Computed values

ωB97M-V//ωB97X-D3(BJ) predicts that gaseous Ta(NtBu)(NH2)2 (name: diamido(tert-butylimido)tantalum) has a weight of Ta-centered 5d orbitals in the vertical-ionization hole orbital of 66 %, a weight of Ta-centered 6s orbitals in the vertical-ionization hole orbital of 32 % and a √⟨r²⟩ of the orbital emptied upon vertical ionization of 1.6 Å.
optB88-vdW//r2SCAN+rVV10 predicts that the reaction O-H* + MoOCl4 → O-MoOCl3* + HCl on H/O/TiN(111) with a full O layer on the next-layer N sites and an H:O ratio of 1:3, H sitting on O (simulation cell cross-section 0.93 nm²) (remark: r2SCAN+rVV10 missed its lab check on barriers; a lower path may exist) has an E_TS − E(separated reactants) of -1.16 eV.
HSE06-D3//r2SCAN+rVV10 predicts that butanal adsorbed on α-cristobalite SiO2(101) with 2.4 OSiMe3 and 2.4 OH per nm² (coverage 0.61 per nm², reacted: C5H11O (with CH3 from the surface, on Si)) (remark: not checked against measurements; one of several forms of this termination; other products may be lower) has an adsorption energy of the reacted state relative to the gas-phase molecule (negative if exothermic) of -1.93 eV.
rev-vdW-DF2 gives clean RuO2(110) with adsorbed AlCl3 (non-dissociative adsorption, θ = 0.85 nm⁻²) a minimum Cl-Ru distance between adsorbate Cl and surface Ru of 2.38 Å.
ωB97X-D3(BJ) gives gaseous TiCl2(NH2)⁻ (triplet, anion of: amidodichlorotitanium) a zero-point vibrational energy (ZPVE) of 0.697 eV, a minimum harmonic frequency ω_min of 90 1/cm and a highest harmonic frequency ω_max of 3601 1/cm.
rev-vdW-DF2 on r2SCAN+rVV10 geometries gives one Ti atom on free-standing graphene with a divacancy whose 4 rim atoms are replaced by O (remark: not checked against measurements; leaving the opening costs more) an activation energy for penetration of the sheet from the site where it lands of 0.38 eV.
r²SCAN gives an O interstitial defect in titanium trialuminide (TiAl3) (No. 139) (another low-lying interstitial site, oxygen adjacent to 1 titanium and 4 aluminum atoms, 1.83 Å from the nearest titanium position in the perfect crystal) (remark: not checked against measurements) a relative energy E_rel with respect to the site most favoured by r2SCAN (O with 3 Al and 2 Ti neighbours, no zero-point correction) of 0.03 eV.
HSE06 + transition-state theory with r2SCAN prefactors gives V_O defect in amorphous In-Ga-Zn oxide, In/Ga/Zn = 10/1/1 (simulation cell of 177 atoms, sample ID 7) (remark: a learned potential made the glass; not checked against measurements; the highest saddle's energy is only estimated; corrected for the glass's own relaxation) an activation energy of the defect diffusion coefficient, charge +2, 100–400 °C of 1.11 eV and a base-10 logarithm of the diffusivity prefactor D_0 in cm²/s in the +2 charge state, 100–400 °C of -2.5.
transition-state theory on rev-vdW-DF2//r2SCAN+rVV10 gives the reaction MoO2Cl2 → MoOCl2* + O* at a full inhibitor layer of butylphosphonic acid (bound by BuPO3H2 → PC4H10O3* + ½ H2; 5.4 per nm²) on clean W(110) surface (1.48 nm² surface unit cell, gas-phase pressure of 10 Pa) (remark: not checked against measurements; a higher saddle may lie on the way; from a constrained structure, not a true saddle; its electronic state is in doubt; other bonds change too; the adsorbed precursor is ionized, so this holds only at about one per cell; the inhibitors move aside, over an unknown barrier; the top may be a constrained point on the way into the layer; with estimated vibrations) an Arrhenius parameter E_a for the rate constant from the adsorbed state at 400 °C of 2.16 eV, a lg(k/s⁻¹) for the reaction starting from the adsorbed state, 400 °C of -4.2 and a lg(r_f / s⁻¹) per site, reverse reaction excluded, T = 400 °C of -10.7.
transition-state theory on HSE06-D3(BJ)//r2SCAN+rVV10 gives the reaction OH* + iPrOH → OiPr* + H2O (iPrOH = isopropanol) on a-HfO2 slab with 6.7 surface OH per nm² (1.19 nm² surface unit cell, gas-phase pressure of 10 Pa) (remark: r2SCAN+rVV10 missed its lab check on sticking probabilities; one patch of a glass that a learned potential made) an Arrhenius parameter E_a for the rate constant from the adsorbed state at 250 °C of 0.49 eV, a lg(k/s⁻¹) for the reaction starting from the adsorbed state, 250 °C of 8.0, a lg(k_rev/s⁻¹), T = 250 °C of 9.9 and a log10 of the reaction probability at 250 °C of -0.1.
HSE06 on r2SCAN geometries gives a Zn atom (bonded to 4 O; 3.88 Å from the defect) at an O vacancy holding one H (charge +1; as H on metal; the missing O was bonded to 1 Ga and 3 Zn; nearest metals Ga at 1.8 Å, Zn at 1.9 Å, Zn at 2.9 Å, Zn at 3.1 Å and Ga at 3.3 Å) in a-InGaZnO4 (cooling rate 3 K/ps) (remark: such values missed their lab check; a learned potential made the glass; includes a lasting rearrangement of the glass) a ⁶⁷Zn C_Q of 19.7 MHz.
PBE0-D3(BJ)//ωB97X-D3(BJ) predicts that the gas-phase dissociative ionization e⁻ + RhCp(py) → RhCp⁺ + pyridine + 2 e⁻ (py: pyridine) (remark: not checked against measurements) has a thermochemical onset at 0 K of 8.58 eV.
ωB97M-V//ωB97X-D3(BJ) predicts that HONH⁻ formation by electron attachment to gas-phase NH2OH with loss of a neutral hydrogen atom (parent molecule: hydroxylamine) (remark: not checked against measurements) has a thermochemical onset at 0 K of 3.54 eV.
ωB97M-V/SMD//B3LYP-D4 gives the aqueous reaction H2O + In(OH)2(OIn(OH)2(H2O))(H2O) → In(OH)3(H2O) + In(OH)3(H2O) (solutes in molecular (undissociated) form, 1 M in pure water, implicit solvation only) (remark: checked against only a few measurements) a Δ_rG(25 °C) of 30.0 kJ mol⁻¹ and a reaction energy (electronic, no ZPE or thermal corrections) of 70.7 kJ mol⁻¹.
harmonic transition-state theory on r2SCAN+rVV10//rev-vdW-DF2 gives MoO2Br(ads) → MoOBr(ads) + O(ads) on the Mo(321) surface (remark: the same calculation in rev-vdW-DF2 missed its lab check on barriers; no saddle was found on the path) a decadic logarithm of the forward rate coefficient in s⁻¹ at 200 °C of 7.6, a decadic logarithm of the forward rate coefficient in s⁻¹ at 300 °C of 8.7, a decadic logarithm of the forward rate coefficient in s⁻¹ at 400 °C of 9.4 and a log10 of the reverse reaction rate per site in s⁻¹ at unit coverages and 300 °C of 4.2.
ωB97M-V//PBE0-D3(BJ) predicts that the gas-phase reaction IrHCl2 → IrCl + HCl (remark: not checked against measurements; the saddle lies below the separated products) has a single-step enthalpy barrier at 298 K of 127.1 kJ mol⁻¹, a Gibbs free energy of activation at 298 K and 1 bar (one step) of 125 kJ mol⁻¹, a Gibbs free energy of activation at 500 K and 1 bar (one step) of 124 kJ mol⁻¹ and a Gibbs free energy of activation at 700 K and 1 bar (one step) of 124 kJ mol⁻¹.
HISS predicts that O vacancy with added N near the amorphous Al2O3/amorphous InGaZn4O7 interface (2.2 Å into the a-InGaZn4O7 from interface 1) (remark: one site in one model; the same calculation in HSE06 missed its lab check) has a trap energy E_T − E_V for the 0/-1 transition, with respect to the a-InGaZn4O7 valence band of 2.32 eV.
r2SCAN with half a core hole gives an O atom (of a hydroxyl; neighbours Zn at 2.03 Å (which has 5 O), In at 2.11 Å (6 O), Zn at 2.23 Å (6 O); H at 0.967 Å; 0.97 Å from the defect) at interstitial H (charge +1; as a hydroxyl; nearest metals Zn at 2.4 Å, In at 2.4 Å, Zn at 2.5 Å, Zn at 2.7 Å and Zn at 2.7 Å) in amorphous phase of In-Ga-Zn-O with 1:3:2 cation stoichiometry (broadening of 1 eV, energy axis shifted so the ZnO peak matches experiment) (remark: such values missed their lab check; a learned potential made the glass) an oxygen K-edge photoabsorption onset (defined by σ reaching 0.25 Mb) of 533.81 eV, an intensity-weighted mean energy of the O K-edge absorption (528–548 eV) of 540.08 eV, an E_peak (O K-edge XAS, peak 1 of 3) of 535.7 eV, an absorption peak position E_peak at the O K edge (peak 2 of 3) of 537.3 eV and an energy position of peak 3 of 3 in the O K-edge absorption spectrum of 540.8 eV.
r2SCAN+rVV10 predicts that a short-circuited Ru(0001)/Hf0.5Zr0.5O2(111)/Ru(0001) capacitor with a polar Pca2_1 film (6 cation planes thick, ordered alloy, at +1% biaxial strain, hcp Ru strained to fit the film, abrupt single-domain model, polarization counted from cubic fluorite, at the interface that the polarization points away from) (remark: not checked against measurements) has an interplanar distance from the film's interfacial cation layer to the nearest electrode plane of 2.85 Å, a first-layer buckling of the electrode of 0.16 Å, a net Bader charge on the half of the electrode adjacent to the interface of 1.27 e/nm², a ⟨q_Bader⟩ of the film's outermost O atoms of -1.24 e and a maximum height of the film's O atoms above its outermost cation plane of 0.96 Å.
HSE06 on r2SCAN geometries predicts that an O atom (neighbours Ga at 1.90 Å (which has 4 O), Ga at 1.92 Å (4 O), Ga at 1.97 Å (5 O); 2.55 Å from the defect) at an O vacancy (charge +1; the missing O was bonded to 3 Ga; nearest metals Ga at 1.7 Å, Ga at 1.9 Å, Ga at 2.1 Å, Ga at 3.0 Å and Ga at 3.5 Å) in non-crystalline Ga2O3 (remark: not checked against measurements; a learned potential made the glass; this form is never the stable one in HSE06) has a ¹⁷O isotropic hfcc of -86.0 MHz, a ¹⁷O hyperfine principal value (smallest in magnitude) of -77.0 MHz, a principal ¹⁷O hyperfine coupling constant of intermediate magnitude of -78.0 MHz and a ¹⁷O hyperfine tensor eigenvalue of greatest magnitude of -103 MHz.
harmonic transition-state theory on RPBE//rev-vdW-DF2 gives the reaction MoH(Cp)* → MoH* + (Cp)* on Si-terminated Mo3Si(110) a decadic logarithm of the forward rate coefficient in s⁻¹ at 200 °C of -13.0, a decadic logarithm of the forward rate coefficient in s⁻¹ at 300 °C of -8.4, a decadic logarithm of the forward rate coefficient in s⁻¹ at 400 °C of -5.1 and a log10 of the reverse reaction rate per site in s⁻¹ at unit coverages and 300 °C of 8.9.
HSE06 on r2SCAN geometries predicts that an In atom (neighbours O at 2.08, 2.14, 2.15, 2.16, 2.19 and 2.54 Å; nearest metal In at 3.07 Å; 5.44 Å from the defect) at an O vacancy (charge +1; the missing O was bonded to 4 In; nearest metals In at 2.0 Å, In at 2.3 Å, In at 2.4 Å, In at 2.8 Å and Zn at 3.7 Å) in a-InZnO (In:Zn = 2:1) (remark: a learned potential made the glass; the structure isn't a minimum in HSE06; it may ionize in a larger cell; this form is never the stable one in HSE06) has a s-orbital spin population in the atom's PAW sphere of 0.002 electrons, a p-orbital spin population in the atom's PAW sphere of 0.001 electrons and a net spin of d character in the atom's projector augmented-wave sphere of 0.001 electrons.
ωB97X-D3(BJ) predicts that the product complex of the gas-phase ligand exchange AlF3 + Al(C2H5)3 → Al(C2H5)F2 + Al(C2H5)2F (singlet) has a d(Al–F) for the bond broken by the reaction of 1.81 Å, a Mayer bond index of the Al-F bond that the reaction cleaves of 0.61, a d(Al–C) for the bond broken by the reaction of 4.18 Å, a Mayer bond index of the Al-C bond that the reaction cleaves of 0.00, a d(Al–C) for the bond formed by the reaction of 1.93 Å and a Mayer bond order (MBO) of the Al–C bond created during the reaction of 1.11.
ωB97M-V//ωB97X-D3(BJ) gives the gas-phase dissociative ionization e⁻ + Si(NMe2)2(NEtMe) → Si(NMe2)2⁺ + NEtMe + 2 e⁻ (remark: not checked against measurements) a thermochemical onset at 0 K of 9.41 eV.
r2SCAN + Landauer transport predicts that Ag at the Σ5 (210)[001] symmetric tilt grain boundary in fcc Ir (substituting for Ir, 6.05 solute atoms per nm²) (remark: this method missed its lab check on pure metals' clean boundaries; may not be converged) has a RA_doped − RA_clean of 0.387 fΩ m², an areal resistance of 0.843 fΩ m², a mean electron reflection probability of 63.4 % and a Landauer–Büttiker conductance per unit area of 0.7516 ×10¹⁵ S/m².
B2GP-PLYP-D3(BJ)//ωB97X-D3(BJ) gives the gas-phase dissociative ionization e⁻ + SiMe(NEt2) → Si(NEt2)⁺ + CH3 + 2 e⁻ (remark: not checked against measurements) a thermochemical onset at 0 K of 9.04 eV.
r2SCAN+rVV10//rev-vdW-DF2 predicts that TiI4* ⟶ TiI3* + I* at the Al-terminated (110) facet of γ-phase TiAl (remark: the same calculation in rev-vdW-DF2 missed its lab check; the energy of spin polarization is rev-vdW-DF2's; DFT didn't follow the whole path; the slab's lower magnetic state isn't used) has an E_a,app (from the gas-phase reactant) of -0.84 eV.
r2SCAN with semicore states predicts that an O atom (bonded to 1 In and 3 Zn at 2.00 to 2.16 Å) in amorphous In-Zn oxide (In:Zn = 1:3) (defect-free, quenched sample 1) (remark: such values missed their lab check; a learned potential made the glass; the sign means little, as η is near 1) has a C_Q (e²qQ/h) of ¹⁷O of 1.85 MHz.
transition-state theory on optB88-vdW//r2SCAN+rVV10 predicts that H2 adsorbed on amorphous MoO3 with 4.1 OH per nm² (a model of molybdenum's native oxide), carrying the product of Mo(CO)6 → Mo(CO)5* + CO (1.46 nm² cell, gas at 10 Pa) (remark: not checked against measurements; one patch of a glass that a learned potential made; the precursor's own reaction is doubtful) has a log10(θ) at adsorption-desorption equilibrium for the intact molecule, 250 °C, reactions ignored of -7.6.
r2SCAN on HSE06 geometries predicts that N on O's site in wurtzite ZnO (P63mc) (charge 0, spin 1/2, about Cs symmetry, nucleus: N with 4 Zn at 1.96 to 2.01 Å, part of the defect and with the most spin) (remark: its structure isn't quite that of the measured centre; in a test radical the isotropic part was over 25% off the all-electron value) has an isotropic hyperfine parameter A_iso of ¹⁴N of 39.9 MHz and a dipolar hyperfine coupling T of ¹⁴N (A∥ = A_iso + 2T) of 28.6 MHz.
r2SCAN+rVV10 gives one Xe atom in amorphous SiO2 with one OH group to six Si (modelled as Si36O75H6) (at one cell's bottleneck, in a ring of 12 Si and 12 O atoms, centred 2.36 Å from the nearest atom of the undisturbed glass, closest contact Xe to O 2.89 Å) (remark: not checked against measurements; the glass is a bond-switching model) a percolation barrier for permeation through the glass, measured from the free gas of 1.18 eV, an overall diffusion barrier along the optimal minimum-energy path (MEP) through the glass, referenced to the lowest-energy site of 1.61 eV and a zero-point energy (ZPE) correction to the energy barrier for permeation of 0.01 eV.
rev-vdW-DF2 predicts that the (102) facet of dinickel silicide (Ni2Si) (No. 62) (outer planes as cut: Ni/Ni/Ni2/Ni2 at depths of 0.0/0.5/0.9/1.2 Å, axes: 5.0 × 3.7 × 7.0 Å) (remark: not checked against measurements) has a surface energy per unit area (at mid-range chemical potentials) of 3.09 J/m2, a surface energy per unit area (Si-poor limit) of 2.79 J/m2 and a surface energy per unit area (Si-rich limit) of 3.39 J/m2.